With LDA + Landauer transport, we obtain for the bcc Mo(110) / 9 atomic planes of O-terminated monoclinic MoO2(010) / bcc W(110) junction (listed from the bottom up, matched at 12:3:12 surface cells, strained by up to 3.8%, each crystal's close-packed rows turned from the last one's by 12° then 12°) (remark: the same calculation in r2SCAN missed its lab check on sharp joins of pure metals; an idealized interface; a layer is distorted or partly rebuilt; its magnetic state is unsure; a lower structure may exist) a specific resistance of 3.79 fΩ m², a ⟨R⟩ for electrons impinging from the bottom Mo lead of 82.8 %, a mean electron reflection probability for incidence from the upper W of 77.5 % and a Landauer G/A of 0.2118 ×10¹⁵ S/m².

With r2SCAN+rVV10, we obtain for a cluster of 6 ruthenium atoms on the (101) face of α-cristobalite SiO$_{2}$ bearing 4.9 NH$_{2}$ groups per square nanometer (lowest-energy structure found, unreacted with the surface) (remark: this method missed its lab check; may include a change of the surface itself; an atom lies within the surface; includes the cost of raising sunken adatoms to the surface; the surface is metastable, as it has a lower form) an energy per atom to break the cluster up completely into isolated adatoms on the surface of 1.92 eV and a detachment energy of one atom to an isolated adatom of 3.11 eV.

Calculations on the reaction Hf(NMe2)4 → C8H23HfN4* + H* (by C-H scission; Hf(NMe2)4 = tetrakis(dimethylamido)hafnium) at a full inhibitor layer of benzotriazole (bound by benzotriazole → C6H4N3* + ½ H2; 4.7 per nm²) on Cu(111) (clean surface) (1.48 nm² slab cell, gas phase at 10 Pa) with transition-state theory on optB88-vdW//r2SCAN+rVV10 (remark: not checked against measurements; a surface atom is drawn up, over an unknown barrier; from a constrained structure, not a true saddle; the final products' energy is unknown; with estimated vibrations) yield a log10 of the net rate per site in s⁻¹ at 150 °C, ignoring competing reactions of -37.9, a log10 of the net rate per site in s⁻¹ at 250 °C, ignoring competing reactions of -31.7 and a log10 of the net rate per site in s⁻¹ at 350 °C, ignoring competing reactions of -27.5.

Calculations on the aqueous half-reaction [Au(C2O4)(H2O)2]⁺ + 2 e⁻ ⇌ [Au(C2O4)(H2O)]⁻ + H2O (ligand, in any protonation state: oxalate) with r2SCAN-D4/SMD//B3LYP-D4 with 12 explicit outer waters (remark: the method's mean absolute error on like measurements is 0.30 V) yield a standard half-cell reduction potential versus SHE of 0.92 V.

With rev-vdW-DF2, we obtain for the reaction AlH(N(CH3)2)* → Al(N(CH3)2)* + H* on Al-terminated Al3Ta(110) (remark: this method puts whole depositions too far uphill) a reaction energy for separately adsorbed reactants and products of 0.77 eV.

With r2SCAN, we obtain for an O atom (bonded to 3 In and 1 Zn at 1.94 to 2.33 Å) in a-In–Ga–Zn–O with cation ratio In:Ga:Zn = 3:1:2 (undefected host, quenched structure no. 1) (remark: such values missed their lab check; a learned potential made the glass) a ¹⁷O quadrupolar coupling constant C_Q of 1.72 MHz and an EFG asymmetry parameter η of 0.72.

Calculations on the Hf-O hydrolysis step in acidic wet etching of HfO$_{2}$ (modeled by the Hf(OH)$_{3}$-OHf(OH)$_{3}$ cluster) with aqueous H$_{3}$O⁺ (3 additional explicit water molecules, 1 M etchant, hydrolysis) with r2SCAN-D4/SMD//B3LYP-D4 (remark: this method missed its lab check; includes the metal's uptake of water; the metal may hold too few waters; forms with a further bridge, which can be much lower, were left out) yield a Gibbs energy change ΔG for forming the prereaction complex from the separated reactants at 25 °C of -124.1 kJ/mol, a ΔG(separated reactants → TS) at 25 °C for Hf–O rupture of -62.9 kJ/mol and a relative free energy of the product complex (PC) at 25 °C, with the sum of the isolated reactants set to zero of -82.0 kJ/mol.

With r2SCAN+rVV10, we obtain for the band of the bend of CH bonded to two C and Hf (mixed with the C-C stretch of CH bonded to two C and Hf; the 3rd highest in wavenumber of 5 such; 6 modes per cell) at the reacting site after the step N-H* + Hf(MeCp)2Me(OMe) → N-Hf(MeCp)2(OMe)* + CH4 on β-Si$_{3}$N$_{4}$(0001) with 6.0 NH$_{2}$/nm² and 6.0 NH/nm² (1.5 nm² per periodic cell) (remark: such values missed their lab check in r2SCAN+rVV10; the product may have lower forms) a harmonic vibrational frequency (intensity-weighted average) of 1080 cm-1 and a harmonic frequency of the deuterated isotopologue (D replacing H) of 859 cm-1.

Calculations on the dissociation step *Ru(C$_{2}$H$_{5}$)(CO) → *Ru(C$_{2}$H$_{5}$) + *CO on the (10$\bar{1}$5) facet of Ru with rev-vdW-DF2 yield a breaking Ru-C bond distance at the TS of 2.83 angstrom, an abs(ν$_{imag}$) at the TS, rigid slab of 128 cm-1, a q$_{Bader}$(ads) at the TS of -0.49 e and a zero-point vibrational energy correction to the forward reaction barrier of -0.02 eV.

Calculations on a C atom (bonded to 1 C at 1.47 Å and 3 Si at 1.83 to 1.92 Å; bonded to the added C; 3.4 Å into the 4H-SiC from the interface at the C face (000-1) of 4H-SiC) at interstitial C (charge -1; spin moment 1 μB; 2.2 Å into the 4H-SiC from the interface at the C face (000-1) of 4H-SiC) in a stack of SiO$_{2}$ on the (0001) and (000-1) surfaces of 4H-SiC with PBEsol ΔSCF on HSE06 geometries (remark: atoms' shifts narrowly missed their lab check; one small model of the interface; the mean of any spin-split line) yield a defect-induced shift in the C 1s binding energy of the same atom of -0.34 eV.

Calculations on the gas-phase dissociative ionization e⁻ + Si(nPr)Cl2 → Si(nPr)Cl + Cl⁺ + 2 e⁻ with r2SCAN-D4//ωB97X-D3(BJ) (remark: not checked against measurements) yield a minimum energy thermochemically required for the reaction at 0 K of 16.75 eV.

Calculations on breakdown of Ti(NH$_{3}$)Cl$_{3}$ already adsorbed on N/Ti-terminated TiN(100) into TiCl$_{3}$* and NH$_{3}$* with harmonic transition-state theory on optB88-vdW//rev-vdW-DF2 (remark: the same calculation in rev-vdW-DF2 missed its lab check on barriers; a lower minimum than the products' lies just after the saddle) yield a 300 °C reverse rate constant per site at unit coverages, log10(k/s⁻¹) of 9.4.

Calculations on tetragonal (P42/nmc) HfO2 with Nb on 12.5% of the cation sites and N on 6.25% of the anion sites (stress-free, one quasi-random Hf28Nb4O60N4 cell) with HSE06 on r2SCAN+rVV10 geometries (remark: not checked against measurements) yield a shift of the highest occupied level from its position in the polar Pca2_1 phase, using anion alignment of -0.21 eV and a CBM position referenced to the CBM of the polar Pca21 phase, using anion alignment of 0.31 eV.

Calculations on the complex between the products HfClI$_{3}$ and SiI(OSiH$_{3}$)$_{3}$ of the gas-phase reaction of HfI$_{4}$ with SiCl(OSiH$_{3}$)$_{3}$ (singlet; second reactant: a molecular model of a chloride; surface modeled: silica) with PBE0-D3(BJ)//ωB97X-D3(BJ) (remark: not checked against measurements) yield a ΔH_298 with respect to the isolated reactants of -30.3 kJ/mol.

With r2SCAN+rVV10//rev-vdW-DF2, we obtain for the loss of one H atom from adsorbed CHCHCCH to the Co/Si-terminated CoSi$_{2}$(110) surface, leaving CHCHCC* and H* (remark: not checked against measurements) a reaction energy for separately adsorbed reactants and products of 0.87 eV.

With HSE06 on r2SCAN+rVV10 geometries, we obtain for aluminum replacing zirconium paired with a vacancy of oxygen at the 180-degree domain wall on (010) in polar orthorhombic (Pca21) ZrO$_{2}$ (Pbca-like wall with tetragonal mode reversed and polar layers in registry, q = +1, defect pair at (0, 0, 0) and (0.25, -0.25, -0.25) in the nonpolar parent cell, 3-fold coordinated O site, one pair per 54 Å² of wall) (remark: not checked against measurements; the defect partly reverses its neighbours; uncorrected for its images' field, which can attract the wall) a defect binding energy at the domain wall, where positive values favour binding of -0.005 eV and an absolute value of the defect energy difference between the two domains of 0.459 eV.